Calculated properties

We ran HSE06-D3(BJ)//r2SCAN+rVV10 on the reaction Sb2(g) → Sb2* (adsorption of a growth species) on α phase of the clean GaAs(001)-c(4×4) surface (surface cell area 1.28 nm²) (remark: not checked against measurements) and found that its adsorption energy (negative if bound) is -2.44 eV.

We ran r2SCAN+rVV10 on a Co atom (bonded to 5 C and Co) of intact adsorbed dicobalt hexacarbonyl tert-butylacetylene on pristine NiSi(010) in the Pnma setting with b as the smallest lattice parameter (at a coverage of 0.44/nm²) (remark: the thin slab distorts; the surface is metastable, as it has a lower form; partly dissociated, with a bond stretched by over 18%; a bond of the surface opens) and found that its shortest bond length Co-C is 1.74 Å, its longest bond length Co-C is 2.13 Å, its bond length Co-Co is 2.61 Å and its height above the adsorbate-free surface's top heavy atom is 2.3 Å.

When H3PO4 attack on a Si(OSiH3)F2-OSiH3 cluster representing SiO2 with Si–O bond rupture in aqueous medium (1 M etchant, 4 more waters treated explicitly, associative channel) is calculated with PBE0-D3(BJ)/SMD//B3LYP-D4 (remark: this method missed its lab check; the change with temperature is unreliable), the log10 of the Eyring rate per bond in s⁻¹ (80 °C, 1 mol/L of etchant) is 2.8 and the log10 of the Eyring rate per bond in s⁻¹ (160 °C, 1 mol/L of etchant) is 2.7.

When a surface O atom (bonded to 2 Ga, and to Zr of the adsorbate; 1.6 Å below the adsorbate-free surface's top heavy atom) beside the adsorbed product of the step O-H* + Zr(NMe2)4 → O-Zr(NMe2)3* + HNMe2 on hydroxylated β-Ga2O3(010), with 5.8 terminal OH and 5.8 bridging OH per nm² (coverage 0.73 per nm²) is calculated with r2SCAN ΔSCF on r2SCAN+rVV10 geometries (remark: its lab check passed, but had no case like this; the product may have lower forms), the core-level O 1s binding energy (from the vacuum level of the adsorbate-free surface, calibrated to one measured line) is 535.02 eV, the core-level O 1s binding-energy shift (relative to the substrate's own line) is -0.72 eV, the initial-state part of the O 1s shift (relative to the substrate's own line) is -0.56 eV and the final-state (screening) part of the O 1s shift (relative to the substrate's own line) is -0.16 eV.

We ran r2SCAN+rVV10 on the band of the Si-O stretch of O bonded to Mo and Si (mixed with the Si-O stretch of OH bonded to Si; 2 modes per cell) at the reacting site after the step O-H* + (O)2MoCl3* → (O)3MoCl2* + HCl (earlier: MoCl5 binds at O-H and loses Cl as HCl, then the grafted group loses Cl as HCl to another O-H) on a-SiO2 with 4.1 surface OH sites per nm² (1.5 nm² supercell) (remark: not checked against measurements; one small patch, and a learned potential made the glass; the product may have lower forms) and found that its infrared intensity (per cell, field normal to the surface) is 24 km/mol.

When substitutional Ge at the Ti site 0.6 Å below the Si/Ti-terminated C54-TiSi2(131) surface (cell edges a₀ < b₀ < c₀, Ge sits off the site in the optimized structure) is calculated with r2SCAN+rVV10 on rescaled rev-vdW-DF2 geometries (remark: the same calculation in rev-vdW-DF2 missed its lab check on pure metals), the substitution energy (Ge taken from solid Ge, Ti returned to solid Ti) is 2.98 eV and the segregation energy (from the like site 4.6 Å deep, negative if this site is favored) is -1.38 eV.

We ran HSE06 on interstitial Ag in ZrSiO4 (I41/amd) (remark: this charge state isn't settled) and found that its distance from the Ag atom to its nearest neighbour, O (charge -2) is 2.25 Å.

When N migration by the interstitial mechanism in zinc-blende InP (F-43m) (path: the lowest for long-range travel, charge +1) is calculated with PBEsol (remark: a change of spin could lower the barrier), the migration barrier is 1.02 eV.

When bismuth interstitial in amorphous Ta4N5 (largest interstitial voids as initial sites, relaxed, arithmetic mean over sites) is calculated with RPBE on r2SCAN geometries (remark: not checked against measurements; a learned potential made the glass; an estimate, as the glass settled further at some sites), the solution energy (against bulk Bi) is 2.46 eV.

When the C(B)–V(B) center in boron nitride (F-43m) (charge -1, spin 1/2, about Cs symmetry, nucleus: C with 4 N at 1.40 to 1.55 Å, part of the defect, 4.05 Å from the atom with the most spin) is calculated with PBEsol on HSE06 geometries, the isotropic ¹³C hyperfine coupling a is -0.01 MHz, the axial ¹³C hyperfine coupling b (A∥ = a + 2b) is 0.41 MHz and the net spin on the atom (in its Voronoi cell) is 0.000 electrons.

When Si-H oxidation of SiH(OH)2-H by CH3COOOH(aq) (extra explicit H2O: 3, etchant: 1 mol/L, reaction type: multistep oxidation) is calculated with DLPNO-CCSD(T)/CBS//B3LYP-D4 plus ωB97M-V/SMD solvation (remark: this method missed its lab check), the Gibbs energy of the reactant complex relative to the separated reactants (25 °C) is 18.6 kJ/mol, the Gibbs energy of the first transition state relative to the separated reactants (Si-O forms and 3 H transfers, 25 °C) is 77.8 kJ/mol, the Gibbs energy of the first intermediate relative to the separated reactants (adduct, 25 °C) is 39.6 kJ/mol, the Gibbs energy of the second intermediate relative to the separated reactants (adduct, 25 °C) is 70.8 kJ/mol, the Gibbs energy of the third transition state relative to the separated reactants (H-O forms, Si-H breaks and O-O breaks, 25 °C) is 96.8 kJ/mol and the Gibbs energy of the product complex relative to the separated reactants (25 °C) is -447.6 kJ/mol.

When the reaction CH3OH* + F* → CH3O* + HF* on Ir(211) precovered with 12.8 F per nm² (1.09 nm² cell) is calculated with RPBE//rev-vdW-DF2 (remark: the layer rearranges into a higher form than its reference, and a lower one may exist; an adsorbed state may be short-lived; the top lies below the separated reactants or products), the reverse activation barrier from the separately adsorbed products is -0.49 eV.

When the reaction Al(C2H5)F* → AlF* + C2H5* on Al-terminated D023-ZrAl3(110) is calculated with harmonic transition-state theory on optB88-vdW//rev-vdW-DF2 (remark: the same calculation in rev-vdW-DF2 missed its lab check on barriers), the log10 of the forward rate constant in s⁻¹ (200 °C) is 7.4, the log10 of the forward rate constant in s⁻¹ (300 °C) is 8.4, the log10 of the forward rate constant in s⁻¹ (400 °C) is 9.0 and the log10 of the backward rate constant in s⁻¹ (300 °C, per site at unit coverages) is 12.4.

We ran r2SCAN on HSE06 geometries on the Be(C)–C(i) center in carbon (Fd-3m) (charge -1, spin 1/2, about C1 symmetry, nucleus: Be with 5 C at 1.59 to 1.82 Å, part of the defect, 1.59 Å from the atom with the most spin) (remark: this charge is never the stable one) and found that its isotropic ⁹Be hyperfine coupling a is 4.52 MHz, its axial ⁹Be hyperfine coupling b (A∥ = a + 2b) is -0.95 MHz, its quadrupole coupling eQVzz/h of ⁹Be is 1.24 MHz and its net spin on the atom (in its Voronoi cell) is 0.006 electrons.

When helium diffusing interstitially in tungsten (Pm-3n) is calculated with r2SCAN+rVV10 on rescaled r2SCAN geometries (remark: not checked against measurements), the migration barrier for diffusion in three dimensions (without zero-point energy) is 0.11 eV and the migration barrier for diffusion in three dimensions (with zero-point energy from r2SCAN) is 0.10 eV.

We ran r2SCAN-D4//ωB97X-D3(BJ) on gas-phase ligand exchange between HfF4 and SnCl4 to form HfClF3 and SnCl3F (remark: not checked against measurements) and found that its reaction enthalpy at 298 K is 49.5 kJ/mol.